Simulation summary

Task: estimate the optB86b-vdW result for Cu$_2$GaTi$_3$ [P4/mmm, no. 123] (remark: doubtful: it includes the strain energy of another functional's geometry).
Answer: formation energy per atom -0.2 eV atom⁻¹

Task: estimate the LDA result for the (100) surface plane of CdHgS$_3$Zn [P2$_1$, no. 4] (6.0 Å film).
Answer: VBM depth below vacuum 6.0 eV

Task: estimate the HSE06 result for the (001) surface of Pb2SnS3 [Immm] (12.4 Å film).
Answer: VBM depth below vacuum 4.2 eV

Q: What does r²SCAN+D3(BJ) give for chalcopyrite CuInSe2 [I-42d]?
A: The formation energy per atom is -0.5 eV atom⁻¹.
When CuInSe2 (I-42d) is measured, the formation enthalpy is -200 kJ/mol, or -0.52 eV/atom.